Calculated properties

| Formula | Symmetry | Method | Result |
|---|---|---|---|
| YInOSe₂ | P4/nmm, No. 129 | MACE-MPA-0 (machine-learned potential) | V/N 22.0 A^3/atom |
| ordered Mg₀.₂₅Cd₀.₂₅Zn₀.₅O | R3m, No. 160 | r2SCAN | formation energy per atom -1.79 eV atom⁻¹ |
| Mo₅Pt₃ | Cmmm, No. 65 | r2SCAN | DOS near E_F (about ±0.2 eV) 0.689 states/eV per atom |
| NbRhCu₄ | F4̄3m, No. 216 | r2SCAN+SOC | formation energy per atom -0.15 eV atom⁻¹ |